reaction Ru(dmbd)(CO)3* + O* → Ru(dmbd)(CO)2* + CO2* on Ru(0001) precovered with 7.5 O per nm², 1.59 nm² cell, dmbd: 2,3-dimethylbutadiene by harmonic transition-state theory on rev-vdW-DF2 (remark: this method missed its lab check on clean surfaces' barriers; an adsorbed state may be short-lived; the barrier may be too high, as the path starts above the reactants' lowest state; only an estimate, as no saddle converged; may be too fast, as any rise to the separated fragments isn't counted) → log10 of the forward rate constant in s⁻¹ at 200 °C, per site at unit coverages -18.5, log10 of the forward rate constant in s⁻¹ at 300 °C, per site at unit coverages -12.8, log10 of the forward rate constant in s⁻¹ at 400 °C, per site at unit coverages -8.8
elementary step Si2H6_ad → 2 SiH3_ad on Mo(110) with a Cl precoverage of 8.9 × 10¹⁴ atoms/cm², slab cell with a surface area of 1.12 nm² by harmonic transition-state theory on RPBE//rev-vdW-DF2 (remark: an adsorbed state may be short-lived; the layer rearranges into a higher form than its reference, and a lower one may exist; only an estimate, as no saddle converged; the reactant is unbound in this method, so this means little) → lg(k_fwd/s⁻¹) at 200 °C -16.2, lg(k_fwd/s⁻¹) at 300 °C -11.6, lg(k_fwd/s⁻¹) at 400 °C -8.4
surface reaction RhO(ads) → Rh(ads) + O(ads) on Rh(111) by harmonic transition-state theory on r2SCAN+rVV10//rev-vdW-DF2 (remark: the same calculation in rev-vdW-DF2 missed its lab check on barriers; the slab's lower magnetic state isn't used) → lg(k_fwd/s⁻¹) at 200 °C 11.4, lg(k_fwd/s⁻¹) at 300 °C 11.7, lg(k_fwd/s⁻¹) at 400 °C 11.9, 300 °C reverse rate constant per site at unit coverages, log10(k/s⁻¹) 9.3
CCCCC* → CCCC* + C* on Ir(211) by harmonic transition-state theory on rev-vdW-DF2 (remark: this method missed its lab check on barriers) → lg(k_fwd/s⁻¹) at 200 °C -1.4, lg(k_fwd/s⁻¹) at 300 °C 1.1, lg(k_fwd/s⁻¹) at 400 °C 2.8, 300 °C reverse rate constant per site at unit coverages, log10(k/s⁻¹) -2.4